DFT results

The band of the O-H stretch of OH bonded to Hf (the higher in wavenumber of 2 such; one mode per cell) at the reacting site before the step O-H* + O-Hf(OH)3* → (O)2Hf(OH)2* + H2O (earlier: HfCl4 binds at O-H and loses Cl as HCl, then H2O replaces the grafted group's Cl with OH, releasing HCl (three times)) on amorphous SiO2 with 4.1 OH per nm² (1.5 nm² cell) was studied in PBEsol (remark: not checked against measurements; one small patch, and a learned potential made the glass), where its surface-normal component of the infrared intensity per cell equals 150 km/mol.